Simulation summary

Within HSE06, an In_Zn center in zinc-blende ZnS (No. 216) is found to have a closest indium–sulfur distance, charge state +1 of 2.44 Å, an off-centre displacement of the In atom at charge +1 of 0.02 Å, a closest indium–sulfur distance, charge state 0 of 2.56 Å, an off-centre displacement of the In atom at charge 0 of 0.20 Å, a closest indium–sulfur distance, charge state -1 of 2.61 Å and an off-centre displacement of the In atom at charge -1 of 1.05 Å.